First-principles data

Np₂Pt₂In(100) slab (space group P4/mbm, no. 127), 3.8 Å thin film by MACE-MPA-0 (machine-learned potential) (remark: not the ground state) => surface energy per unit area 1.2 J/m²